First-principles data

Formula, Space group, Theory, Total magnetic moment per atom [μ_B/atom]
CoSeO4·H2O, C2/c, r²SCAN+U, 0.0
Sr2CrMoO6, "C2/m, no. 12", r²SCAN+U, 0.0
monoclinic FePO4, "P21/c, no. 14", r²SCAN+U, 0.0
YbO(OH), P21/m, r2SCAN meta-GGA, 0.0
AlMo4S8, "R3m, no. 160", r2SCAN meta-GGA, 0.1
Eu2Sn2O7, Fd-3m, r2SCAN meta-GGA, 1.1
Li2Mn(SO4)2, P21/c, r²SCAN+U, 0.0
TiOBr, "Pmmn, no. 59", r²SCAN+U+rVV10, 0.0
Ni2V2O7, "P21/c, no. 14", r²SCAN+U, 0.0
VP2O7, "P21, no. 4", r²SCAN+U, 0.1
NiAs-type CoAs, -, r2SCAN meta-GGA, 0.0
NaCoF3, Pnma, r²SCAN+U, 0.0